DFT results

Formula, Symmetry, Theory, Remark, Formation energy [eV/atom]
CuLaTe2, Pmma, DFT-HSE06, -, -1.11
MgSSeSn, C2/m, r²SCAN+rVV10+SOC, -, -0.97
ReCrB2, Amm2, RPA@r²SCAN, -, -0.33
InGaB2P3Sb, Cm, DFT-HSE06, -, -0.03
Br4HgPb2, C2/m, vdW-DF3-opt2, -, -0.94
Ga3MgZn2, Cmmm, DFT-HSE06, -, -0.02
W3Mo2C5, P-6m2, DFT-HSE06, -, -0.20
Al2GaN4Sc, P4mm, MS0, -, -1.12
Ca2MgNi2, Immm, PET-OMat-S (machine-learned potential), -, -0.16
AlAs2Ga3Sb2, C2, DFT-HSE06, -, -0.36
AlAsBiIn, P2221, DFT-r2SCAN, -, -0.21
P2PtY, I-4m2, DFT-r2SCAN, -, -1.21
As6BGa3In2, Pmm2, AM05, -, -0.10
GeIn2O, R-3m, DFT (LDA), -, -0.64
NbReSSe3, P3m1, HSE06+D3(BJ), -, -0.68
AgInZr2, P4/mmm, PET-MAD-S 1.6 (machine-learned potential), -, -0.19
BeCd4STe4, Imm2, DFT-PBEsol, -, -0.37
YCoSi, P4/nmm, DFT (LDA), doubtful: it includes the strain energy of another functional's geometry, -0.78
InLu2Se, R-3m, DFT-PBEsol, -, -1.01
Al2As2In3Sb3, R3m, DFT-PBEsol, -, -0.13
As2SeTe2, P21/m, DFT-HSE06, doubtful: it includes the strain energy of another functional's geometry, 0.05
Al4CuIr3, P4/mmm, DFT (LDA), doubtful: it includes the strain energy of another functional's geometry, -0.77
BaAgSi3, I4mm, DFT (LDA), -, -0.32
Ag2Pd3Zn, P4/mmm, DFT-r2SCAN, -, -0.28